First-principles data

## InGaZnO₄ (amorphous, low density, 4.75 g/cm³), Ga atom (bonded to 5 O; to 4 O without the defect; 3.33 Å from the defect) at interstitial H (charge -1; as a hydroxyl; nearest metals Zn at 2.5 Å, In at 2.9 Å, Ga at 3.3 Å, Ga at 3.4 Å and Zn at 3.6 Å)
HSE06 on r2SCAN geometries results
remark: such values missed their lab check; a learned potential made the glass; it may ionize in a larger cell; metals trap two of the electrons, and in HSE06 such forms are almost never as stable as charge +1
C_Q(⁷¹Ga): -17.5 MHz